DFT results

[r2SCAN+rVV10] chalcopyrite MgSiN2 (I-42d), (101) surface: surface energy σ = 2.90 J/m2
[r2SCAN] Na3C6S (Pmmn, No. 59): ρ_calc = 2.29 g/cm^3, formation energy ΔE_cp relative to the most competing phases = 27 meV per atom, atomisation energy per atom = 5.54 eV/atom, DOS at E_F = 0.15 per eV per atom
[r2SCAN, of the electrons alone, at long wavelengths] SnBrF (Pnma, No. 62): birefringence = 0.105, RI = 2.012
[r2SCAN+rVV10] Bi4CdS7 (P-3m1, No. 164): ρ_calc = 6.47 g/cm^3, formation energy ΔE_cp relative to the most competing phases = 32 meV per atom, atomisation energy per atom = 3.23 eV/atom
[r2SCAN+rVV10] SrCuPF (P4/nmm, No. 129): polarization contrast in reflectance at 1064 nm = 72 points
[r2SCAN] Si5C6 (R-3c, No. 167), temperature: 300: maximum directional lattice thermal conductivity at 300 K from the Boltzmann transport equation with r2SCAN = 139.58 W m-1 K-1, isotopically pure average lattice thermal conductivity at 300 K (r2SCAN, BTE) = 145.56 W m-1 K-1, 4ph scattering rate Γ_4ph normalised by the total rate for heat-carrying modes at 300 K (BTE with r2SCAN force constants) = 1.0 %, Λ_50 at 300 K (phonon BTE, r2SCAN) = 420.7 nm, BTE-calculated LTC along the a axis at 300 K using r2SCAN = 139.49 W m-1 K-1, b-axis κ_l at T = 300 K obtained by solving the BTE with the r²SCAN functional = 139.49 W m-1 K-1
[r2SCAN+rVV10] BaCu2O4 (Cmmm, No. 65): net spin moment = 0.00 μB/atom
[r2SCAN] Lu4SiAsSe2 (P2/m, No. 10): average volume per atom = 22.9 Å3/atom
[r2SCAN] LiAl4 (Cmmm, No. 65): E_f = -0.05 eV/atom
[HSE06] LiGaAl2GeAs4 (R3m, No. 160): theoretical E_g = 1.23 eV
[r2SCAN+rVV10] AcBi2 (P-1, No. 2): ρ_calc = 10.01 g/cm^3, formation energy ΔE_cp relative to the most competing phases = 9 meV per atom, atomisation energy per atom = 3.83 eV/atom, DOS at E_F = 0.42 per eV per atom
[HSE06] CsTa3O8 (R-3c): net spin moment = 0.00 μB/atom
[r2SCAN] Cu5Be2Si2BS10 (I-4, No. 82): theoretical E_g = 2.07 eV
[r2SCAN] Co3RuBe16Al3Si (R3m, No. 160): net spin moment = 0.00 μB/atom
[Meep, on r2SCAN] Sc2WC3 (P3112, No. 151): dense-line contrast of the mask = 95.4 %, mask-induced best-focus difference between two pitches = 6.7 nm
[r2SCAN+rVV10] Bi13Sb2 (P-3m1, No. 164): net spin moment = 0.00 μB/atom